DFT results

hybrid DFT (HSE06) gives a (20-1) slab of Ni<sub>2</sub>PtS<sub>6</sub> [No. 12] (3 S termination above Ni<sub>2</sub>Pt, from the bulk band edges) a CBM depth below vacuum of 5.34 eV.
hybrid DFT (HSE06) predicts that a (010) slab of NaHgPO<sub>4</sub> [No. 63] (a half layer of O termination above Hg, from the bulk band edges) has a CBM depth below vacuum of 4.45 eV.
DFT (r2SCAN) gives a (010) slab of thulium pentaphosphide [No. 11] (a half layer of TmP termination above P, from the bulk band edges) (remark: 4f levels left out) a CBM depth below vacuum of 4.57 eV.
DFT (r2SCAN) gives a (0001) slab of cesium lead carbonate fluoride [No. 187] (PbCO<sub>3</sub> termination above CsF, from the bulk band edges) a CBM depth below vacuum of 2.25 eV.
hybrid DFT (HSE06) predicts that a (010) slab of ordered In<sub>0.2</sub>Al<sub>0.8</sub>Sb [No. 44] (AlSb termination above AlSb, AlSb and AlSb, from the bulk band edges) has a CBM depth below vacuum of 3.46 eV.
hybrid DFT (HSE06) predicts that a (001) slab of ordered Mg<sub>0.5</sub>Cd<sub>0.5</sub>SiP<sub>2</sub> [No. 82] (a half layer of CdSi termination above 2 P, from the bulk band edges) has a CBM depth below vacuum of 3.30 eV.
hybrid DFT (HSE06) gives the (11-1) surface of SrSiS3 [C2/m] (ending in S over S and SiS, from the bulk band edges) a CBM depth below vacuum of 3.05 eV.
r2SCAN+rVV10 predicts that the (110) surface of ZnTe [F-43m] (ending in ZnTe over ZnTe, from the bulk band edges) has a CBM depth below vacuum of 3.53 eV. In the lab, ZnTe (F-43m) shows an electron affinity of 3.5 eV (approximate value).
DFT (r2SCAN) predicts that a (100) slab of orthorhombic potassium cadmium fluoride [No. 62] (2 F termination above K, from the bulk band edges) has a CBM depth below vacuum of 3.64 eV.
DFT (r2SCAN) predicts that a (100) slab of Ho<sub>2</sub>ZnS<sub>4</sub> [No. 62] (Ho termination above 2 S, from the bulk band edges) (remark: 4f levels left out) has a CBM depth below vacuum of 4.01 eV.
hybrid DFT (HSE06) gives a (10-10) slab of CoSc<sub>7</sub>I<sub>12</sub> [No. 148] (I termination above I, I (out of ScI), Sc (out of ScI), I, Sc, I, I, Sc and CoSc, from the bulk band edges) a CBM depth below vacuum of 3.87 eV.
hybrid DFT (HSE06) gives the (210) surface of GaAl3Sb4 [P-43m] (ending in half a plane of GaAl over 2 Sb, from the bulk band edges) a CBM depth below vacuum of 3.87 eV.
r2SCAN+rVV10 predicts that a (001) slab of C<sub>22</sub>H<sub>18</sub>CuN<sub>10</sub>O<sub>14</sub>S<sub>4</sub> [No. 2] (H (out of COH) termination above a half layer of C, H (out of NH), NH, a half layer of C, N (out of ON), H, H (out of OH) and H, from the bulk band edges) has a CBM depth below vacuum of 4.73 eV.
r2SCAN+rVV10 gives a (001) slab of ordered Cs<sub>0.4</sub>Li<sub>0.6</sub>I [No. 12] (a half layer of I termination above I and Li, from the bulk band edges) a CBM depth below vacuum of 2.50 eV.
hybrid DFT (HSE06) predicts that a (114) slab of CuGa<sub>3</sub>P<sub>2</sub>Se<sub>2</sub> [No. 115] (CuGa<sub>3</sub>P<sub>2</sub>Se<sub>2</sub> termination above CuGa<sub>3</sub>P<sub>2</sub>Se<sub>2</sub>, from the bulk band edges) has a CBM depth below vacuum of 3.84 eV.
hybrid DFT (HSE06) gives the (110) surface of Ag3AsS4 [Pmn21] (ending in Ag over S, from the bulk band edges) a CBM depth below vacuum of 4.51 eV.